Computed values

A substitutional Sb impurity (Sb(Ge)) in diamond-cubic germanium was studied in HSE06, where its net spin moment at charge +1 equals 0 μB. Within HSE06, a Sc-for-Hf substitution (Sc(Hf)) in hafnium(IV) oxide (HfO₂) in Pca2₁, No. 29 is found to have a net spin moment at charge 0 of 1 μB and a net spin moment at charge -1 of 0 μB. Within HSE06, the Na interstitial next to a substitutional B impurity (Naᵢ–B(Si)) in diamond cubic elemental silicon is found to have a net spin moment at charge 0 of 0 μB. Within HSE06, C on O's site next to C on O's site in α-quartz SiO2 in P3221 (remark: C_O–C_O(-4) may not be converged) is found to have a net spin moment at charge -4 of 0 μB. Within HSE06, the H interstitial next to a Ti-for-Mg substitution (Hᵢ–Ti(Mg)) in rocksalt magnesium monoxide is found to have a net spin moment at charge +3 of 0 μB, a net spin moment at charge +2 of 1 μB, a net spin moment at charge +1 of 0 μB, a net spin moment at charge 0 of 1 μB and a net spin moment at charge -1 of 2 μB. A Be-vacancy complex (V(C)–Be(C)) in cubic diamond (carbon) was studied in HSE06, where its net spin moment at charge +1 equals 1 μB, its net spin moment at charge 0 equals 0 μB, its net spin moment at charge -1 equals 1 μB and its net spin moment at charge -2 equals 2 μB. Al on Zr's site next to C on O's site in monoclinic ZrO2 in P21/c was studied in HSE06 (remark: the host may rearrange around Al_Zr–C_O(+5); Al_Zr–C_O(+5) may not be converged), where its net spin moment at charge +5 equals 0 μB. Within HSE06, a vacancy on the Ti sublattice next to a F-for-O substitution (V(Ti)–F(O)) in rutile titanium(IV) oxide (remark: sensitive to the host's soft mode; F_O–v_Ti can rearrange into a lower defect) is found to have a net spin moment at charge -3 of 0 μB. A vacancy on the Zr sublattice next to a Ta-for-Hf substitution (V(Zr)–Ta(Hf)) in hafnium zirconate (HfZrO₄) in Pc, No. 7 (compositionally ordered alloy) was studied in HSE06 (remark: Ta_Hf–v_Zr can rearrange into a lower defect), where its net spin moment at charge -1 equals 0 μB, its net spin moment at charge -3 equals 0 μB and its net spin moment at charge -4 equals 1 μB. Within HSE06, a C-for-N substitution next to an As-for-N substitution (C(N)–As(N)) in wurtzite gallium mononitride in P6₃mc, No. 186 is found to have a net spin moment at charge +3 of 0 μB, a net spin moment at charge +2 of 1 μB, a net spin moment at charge +1 of 0 μB, a net spin moment at charge 0 of 1 μB and a net spin moment at charge -1 of 0 μB. Within HSE06, Mg on Si's site next to O on N's site in beta-Si3N4 in P63/m is found to have a net spin moment at charge +1 of 2 μB, a net spin moment at charge 0 of 1 μB and a net spin moment at charge -1 of 0 μB. A Ge-for-Ga substitution next to a C-for-O substitution (Ge(Ga)–C(O)) in β-gallium sesquioxide in C2/m, No. 12 was studied in HSE06 (remark: C_O–Ge_Ga(+5) may not be converged; the host may rearrange around C_O–Ge_Ga(+5)), where its net spin moment at charge +5 equals 0 μB. Within HSE06, a Zn-for-Al substitution next to a C-for-Al substitution (Zn(Al)–C(Al)) in corundum (aluminum(III) oxide) is found to have a net spin moment at charge +2 of 2 μB, a net spin moment at charge +1 of 1 μB, a net spin moment at charge 0 of 0 μB, a net spin moment at charge -1 of 1 μB and a net spin moment at charge -2 of 0 μB. The H interstitial next to a F-for-O substitution (Hᵢ–F(O)) in bixbyite diindium trioxide in Ia3̄, No. 206 was studied in HSE06, where its net spin moment at charge +2 equals 0 μB. Within HSE06, a vacancy on the Zn sublattice next to an Al-for-Zn substitution (V(Zn)–Al(Zn)) in zincblende zinc monosulfide in F4̄3m, No. 216 is found to have a net spin moment at charge -1 of 0 μB. Within HSE06, a W-for-In substitution next to a Hf-for-In substitution (W(In)–Hf(In)) in indium gallium zinc oxide (InGaZnO₄) in P2/m, No. 10 (compositionally ordered alloy) (remark: Hf_In–W_In(+4) may not be converged) is found to have a net spin moment at charge +4 of 0 μB.